Simulation summary

- WZrN<sub>2</sub> in R-3m, #166: DFT (PBE) (remark: doubtful: it includes the strain energy of another functional's geometry) ΔE<sub>f</sub> -0.78 eV atom⁻¹